Computed values

Calculations on the surface reaction cyclo[CH2CH2CH2CH2CH2](ads) → cyclo[CH2CH2CH2CH2CH](ads) + H(ads) on Ru(0001) with harmonic transition-state theory on RPBE//rev-vdW-DF2 yield a common logarithm of the rate constant of the back reaction in s⁻¹ per site, at 300 °C and unit coverages of 8.9 and a log10 of the reactive sticking probability at 300 °C of -13.1. With harmonic transition-state theory on RPBE//rev-vdW-DF2, we obtain for SiFI2* → SiI2* + F* on the Si-terminated tetragonal MoSi2(112) surface (remark: a pose with a barely broken bond is lower; only an estimate, as no saddle converged) a common logarithm of the rate constant of the back reaction in s⁻¹ per site, at 300 °C and unit coverages of 4.8. With harmonic transition-state theory on optB88-vdW//rev-vdW-DF2, we obtain for Al(CH3)3Cl* + MoOCl2* → Al(CH3)2Cl* + MoO(CH3)Cl2* on Mo(110) (remark: the same calculation in rev-vdW-DF2 missed its lab check on barriers; a bond is so stretched that an adsorbate may be little more than its pieces; close to its periodic image, so may depend on the cell's size; a lower path, on which other bonds change too, may exist; only an estimate, as no saddle converged) a common logarithm of the rate constant of the back reaction in s⁻¹ per site, at 300 °C and unit coverages of 2.9. Calculations on the reaction SiH3N(C(CH3)(NCH(CH3)2))(CH(CH3)2)* → SiH2N(C(CH3)(NCH(CH3)2))(CH(CH3)2)* + H* on Si-terminated CoSi2(111) with harmonic transition-state theory on RPBE//rev-vdW-DF2 yield a common logarithm of the rate constant of the back reaction in s⁻¹ per site, at 300 °C and unit coverages of -4.7 and a log10 of the reactive sticking probability at 300 °C of -19.9.